First-principles data

57R-SiC (space group R3m), electrons / HSE06 with spin–orbit coupling / peak relaxation-time-normalized power factor at 600 K: 28 ×10¹⁰ W/(m K² s) / peak relaxation-time-normalized power factor at 900 K: 51 ×10¹⁰ W/(m K² s)
α-germanium(II) telluride (space group R3m) / revTPSS / bulk modulus: 37 GPa; vs experiment: bulk modulus 49.9 GPa
InPSSe₃ (space group P1) / r2SCAN+rVV10 / rms vibrational amplitude of indium along a single axis at T = 298 K: 0.120 angstrom / rms vibrational amplitude of phosphorus along a single axis at T = 298 K: 0.106 angstrom / rms vibrational amplitude of selenium along a single axis at T = 298 K: 0.128 angstrom / rms vibrational amplitude of sulfur along a single axis at T = 298 K: 0.128 angstrom
CsFO₇P₂Si (space group P2₁), S_F, in the growth environment that most promotes this defect / r2SCAN with HSE06 band edges (remark: further charges may be stable) / charge-state +1 formation energy (E_F at the VB maximum): 0.22 eV
Bi₃Pt₂Sr₂ (space group C2/m) / r2SCAN+rVV10 / main component V_zz of the EFG tensor at Pt: -5.09 ×10²¹ V/m² / Pt quadrupolar asymmetry parameter η_Q: 0.53
c-BN(110)/ScCo₂ interface / DFT (r2SCAN) / interfacial energy: 3.32 J/m^2
film of tetragonal ZrO₂(100) on tetragonal InGaSb₂(100) [zincblende (110)] / r2SCAN+rVV10 with HSE06 band edges / valence band lineup (film measured from the substrate): -3.87 eV / conduction band lineup (film measured from the substrate): 1.74 eV
Cu8SiSe6 (space group Pmn21), Si vacancy / hybrid DFT (HSE06) (remark: By its imaginary polar vibration the perfect crystal would distort at 0 K, and these numbers are for the undistorted form) / E(-3/-4) - E_VBM: 1.08 eV / E_CBM - E(-3/-4): 0.21 eV
Mo₃O₁₄P₂Sr (space group P2₁/m), temp. 600 K / r2SCAN+U / median phonon mean free path for heat conduction: 5.7 nm
AmF₁₀K₄ (space group C2/m) / DFT (r2SCAN) / absolute local spin moment on Am including SOC: 3.58 μ_B
Na2[B(OH)4]Cl (space group P4/nmm), at 300 K / DFT (r2SCAN) / 90% thermal conductivity accumulation frequency: 207 cm⁻¹
La₂NiPt₄Sb₃ (space group P4̄m2) / DFT (r2SCAN) / Ni quadrupolar asymmetry parameter η_Q: 0.21
Ba4Ti3O10 (space group Fmm2), interstitial O / r2SCAN with HSE06 band edges / zero-phonon line (ZPL) for electron capture at q = -1: 1.94 eV / Franck-Condon shift d_FC for capture of an electron by a center of charge -1: 1.14 eV / mean energy of the phonons coupled to electron capture by a center of charge -1: 55 meV / lower-bound Huang-Rhys factor for capture of an electron by the defect with charge -1: 20.6 / configuration-coordinate crossing-point barrier for electron capture by the -1 charge state: 0.14 eV / emission maximum assuming radiative electron capture by a center of charge -1: 0.80 eV
Au2Ge3 (space group P63/mmc) / DFT (r2SCAN) / main component V_zz of the EFG tensor at Au: -3.50 ×10²¹ V/m² / Au quadrupolar asymmetry parameter η_Q: 0.00 / Au quadrupolar coupling magnitude: 46.3 MHz / position of the highest-frequency peak in the gold NQR spectrum: 23.2 MHz
VPd3 (space group Pmmn) / r2SCAN with spin–orbit coupling / m_L(V) with the spin axis along [1 0 −0.20]: 0.020 μ_B / m_L(V) with the spin axis along [0.23 0 1]: 0.017 μ_B
LiHfAu (space group P4/nmm) / DFT (r2SCAN) / main component V_zz of the EFG tensor at Au: -14.8 ×10²¹ V/m²